Computed values

monoclinic Ni$_{6}$PtPd$_{3}$ [Cm], Cm order with 41% unlike pairs by DFT-r2SCAN → density ρ 11.41 g/cm³, mean nearest-neighbor separation 2.496 Å, a-axis length 15.37 Å, cell parameter along the b axis 5.325 Å, unit-cell edge length c 6.341 Å, β (conventional cell) 103.6 °